DFT results

SnCuLi2 [F-43m], r²SCAN geometry by r2SCAN + Boltzmann transport with a constant relaxation time (remark: this method missed its lab check on Hall coefficients for a constant mean free path) -> ordinary low-field Hall coefficient R_H at 295 K (negative for electrons) 1.84 ×10⁻¹⁰ m³/C
OH-terminated SiO2(101) (α-cristobalite, single silanols, 4.9 OH nm⁻²), etch step (*O)2Si(OH)2 + HF(g) → (*O)SiF(OH)2 + *OH (HF breaking the Si-O back bond; once the site has reacted with 1 H2O), 1.63 nm² slab model by HSE06-D3(BJ)//r2SCAN+rVV10 with a CCSD(T) cluster correction (remark: not checked against measurements) -> initial-state adsorption energy E_ad (negative for binding) -0.58 eV, E(product) − E(separated reactants) -0.35 eV
bare TiN(100), Mo(C6H6)2 adsorbed on a full inhibitor layer of butanethiol (bound by BuSH → C4H9S* + ½ H2; 5.6 per nm²), 1.78 nm² cell by transition-state theory on optB88-vdW//r2SCAN+rVV10 (remark: not checked against measurements; a structure isn't fully relaxed; its electronic state is in doubt; the reference layer relaxed to a lower form; with estimated vibrations) -> log10 of the molecular desorption rate constant in s⁻¹ at 150 °C 12.3
Ru monomer at a triangular-microfacet B step of Ru(0001) with every third edge atom replaced by Cu by transition-state theory on RPBE with PBEsol's prefactor (remark: the same calculation in r2SCAN+rVV10 missed its lab check on barriers; functionals disagree on its spin; the added element's arrangement is assumed) -> rate constant k(25 °C) per path for hops along the step's lower edge 0.0054 s⁻¹, rate constant k(100 °C) per path for hops along the step's lower edge 4.3 s⁻¹, rate constant k(250 °C) per path for hops along the step's lower edge 8600 s⁻¹, rate constant k(400 °C) per path for hops along the step's lower edge 580000 s⁻¹
amorphous InGaZnO4 (cooled at 270 K/ps), O atom (bonded to 2 In and 1 Ga; 3.02 Å from the defect) at interstitial H (charge +1; as a hydroxyl; nearest metals Ga at 2.6 Å, Zn at 2.7 Å, In at 2.7 Å, In at 3.0 Å and In at 3.0 Å) by r2SCAN meta-GGA (remark: not checked against measurements; a learned potential made the glass; includes a lasting rearrangement of the glass; without the cell's charged background, about 0.2 eV higher per unit of positive charge; with the core hole its sign may differ) -> ΔE_B(O 1s, initial state) with respect to the pristine-film O average 0.35 eV, initial-state chemical shift of the O 1s XPS binding energy from the same atom's defect-free value -0.11 eV
a free-standing (101) film of 8 cation layers cut from tetragonal (P42/nmc) HfO2, indexed on a 3.6 × 3.6 × 5.2 Å cell, with 4 × (O replaced by 2 F) on each face per 45 Å² cell by LDA on r2SCAN+rVV10 geometries (remark: not checked against measurements) -> parent bulk phase energy with the monoclinic (P21/c) bulk set to zero 114.6 meV per cation
the reaction cyclo[C(CCH3)CCHCHCH]* → cyclo[C(CCH3)CCCHCH]* + H* on Ni/Si-terminated NiSi(111) by optB88-vdW//rev-vdW-DF2 (remark: not checked against measurements) -> energy change of the surface reaction, each species adsorbed on its own -0.50 eV
polar orthorhombic Hf0.5Zr0.5O2 with Ge substituting for 6.25% of the cations, ε_xx = ε_yy = +2% referred to the polar phase's (111) plane, this phase's own lowest-energy orientation, one SQS realization, Hf15Zr15Ge2O64 by DFT-LDA (remark: not checked against measurements) -> short lattice constant of the pseudocubic cell 5.009 angstrom, pseudocubic lattice parameter b_pc, with a_pc ≤ b_pc ≤ c_pc 5.025 angstrom, longest pseudocubic lattice parameter 5.265 angstrom
the gas-phase oxygen transfer Ir(acac)(CO)2 + N2O → IrO(acac)(CO)2 + N2, acac: acetylacetonate by ωB97X-D3(BJ) -> ΔS_TS (298 K, 1 bar, singlet, step 1 of 2, vs. separated reactants) -119.0 J/(mol K), vibrational zero-point term in H(TS) − H(separated reactants) for elementary step 1 of 2 along the singlet route -8.6 kJ mol⁻¹
elementary step NH3* + F* → NH2* + HF* on Rh(211) by rev-vdW-DF2 -> d_TS(N-H), breaking bond 1.65 angstrom, hydrogen-fluorine distance in the activated complex (bond being formed) 1.01 angstrom, ν‡ (magnitude of the imaginary frequency, fixed slab) 207 cm-1, q_Bader(ads) at the TS -0.40 e, ZPE correction to the forward barrier -0.09 eV
gas-phase reaction BiCl2I → BiCl2 + I by a collision-limit estimate on r2SCAN-D4//PBE0-D3(BJ) (remark: not checked against measurements) -> upper limit of log10 k∞ (k∞ in s⁻¹) at 200 °C -5.3, upper limit of log10 k∞ (k∞ in s⁻¹) at 300 °C -1.5, upper limit of log10 k∞ (k∞ in s⁻¹) at 400 °C 1.1
free-standing (001) slab of tetragonal (P42/nmc) Hf0.5Zr0.5O2 with 2 cation layers, indexed on a 3.6 × 3.6 × 5.2 Å cell, Hf and Zr in alternate planes, in-plane lattice relaxed, with areas as cut, bare, held to its symmetry by HSE06 on r2SCAN+rVV10 geometries (remark: not checked against measurements) -> parent bulk phase energy with the monoclinic (P21/c) bulk set to zero 124.3 meV per cation
Ni2Al3 [P-3m1], off-center F on Ni's site by RPBE + defect scattering theory (remark: not checked against measurements) -> direction-averaged residual resistivity per atomic percent in the dilute limit 23.8 μΩ cm per at.%
the reactant complex of the gas-phase oxidative addition Ir(MeCp) + HI → IrH(MeCp)I, triplet by PW6B95-D3(BJ)//ωB97X-D3(BJ) (remark: not checked against measurements; strong spin-orbit coupling is left out) -> enthalpy relative to the separated reactants at 298 K -120.2 kJ mol⁻¹
osmium [P63/mmc], freestanding (0001) thin film (t = 1.08 nm), number of atomic layers: 5, T: 300 K, transport axis: [1-100] by RPBE on rescaled r2SCAN geometries (remark: not checked against measurements) -> width-normalized ballistic conductance 21.7 G₀/nm, Sharvin conductance per unit area 1.54 ×10¹⁵ S/m², ballistic conductance per area normalized to the bulk value 1.38, (σ/τ)/(σ/τ)_bulk at equal constant τ 1.08
an isolated pair of neutral N and Co atoms, lowest electronic state found, the interaction energy over the bare nuclei's repulsion by scalar-relativistic r2SCAN (remark: not checked against measurements; r2SCAN's free Co atom has a configuration that isn't the lowest in CCSD(T)) -> screening function Φ(R = 1.2 Å) 0.000873, screening function Φ(R = 1.3 Å) -0.000345, screening function Φ(R = 1.4 Å) -0.00119
a free-standing (0001) film of 4 cation layers cut from hexagonal (P-3m1) La2O3, indexed on a 3.9 × 3.9 × 6.1 Å cell, at +2% biaxial strain, bare by PBEsol on r2SCAN+rVV10 geometries (remark: not checked against measurements) -> surface energy per unit area (mean of both faces, relative to the equally strained crystal) 0.88 J/m^2, energy relative to the bulk hexagonal (P-3m1) phase without strain 416 meV per cation, energy of the equally strained crystal that it was cut from relative to the bulk hexagonal (P-3m1) phase without strain 34.1 meV per cation, abs. face-to-face vacuum-level offset 0.00 eV
gaseous HfCp2F⁺, singlet, cation of: bis(cyclopentadienyl)fluorohafnium by ωB97X-D3(BJ) -> zero-point energy 4.702 eV
dimethylaluminum chloride on clean Nb(110), associative (non-dissociative) adsorption at 0.81 nm⁻² by r2SCAN+rVV10 (remark: at best metastable, as a reacted form is lower in r2SCAN+rVV10) -> surface preparation energy (distortion to the adsorption geometry) 0.28 eV, ΔE_def of the adsorbate 1.39 eV, adsorbate-surface interaction energy E_int at the adsorbed geometry -3.91 eV, E_c^nl contribution to E_ads -0.44 eV
amorphous gallium zinc oxide with an atomic Ga:Zn ratio of 1:5, O atom (bonded to 2 Ga and 1 Zn; 3.38 Å from the defect) at an O vacancy holding one H (charge +1; as H on metal; the missing O was bonded to 1 Ga and 3 Zn; nearest metals Zn at 1.5 Å, Zn at 2.1 Å, Zn at 2.1 Å, Ga at 2.4 Å and Zn at 3.4 Å) by LAK on r2SCAN geometries (remark: such values missed their lab check; a learned potential made the glass) -> NQCC C_Q for ¹⁷O 3.76 MHz
gas-phase dissociative ionization e⁻ + Si(allyl)Cl3 → SiCl3 + allyl⁺ + 2 e⁻ by PBE0-D3(BJ)//ωB97X-D3(BJ) (remark: not checked against measurements) -> thermochemical threshold at 0 K 11.30 eV
elementary step SiH2OC(CH3)(CHC(CH3)(O))* → SiHOC(CH3)(CHC(CH3)(O))* + H* over the Mo(110) slab by RPBE//rev-vdW-DF2 -> transition-state energy relative to the adsorbed reactant 0.17 eV
cobalt disilicide [Fm-3m], Mg replacing Si (Mg_Si), chemical-potential range limited by precipitation of the pure elements or by vacancies forming spontaneously, without other compounds as competing phases by optB86b-vdW on r2SCAN geometries (remark: not checked against measurements) -> defect formation energy of dissolved Mg, Co-rich chemical potentials, bulk Mg reference 0.63 eV, defect formation energy of dissolved Mg, Si-rich chemical potentials, bulk Mg reference 1.30 eV
bare amorphous Al2O3, bis(ethylcyclopentadienyl)ruthenium adsorbed on a full inhibitor layer of (dimethylamino)trimethylsilane (bound by SiMe3(NMe2) → SiC4H12N* + CH3*; 0.9 per nm²), 1.11 nm² cell, gas at 10 Pa by transition-state theory on optB88-vdW//r2SCAN+rVV10 (remark: not checked against measurements; one patch of a glass that a learned potential made; with estimated vibrations) -> log₁₀ of the equilibrium fractional surface coverage of the undissociated molecule at 250 °C, reactions excluded -0.6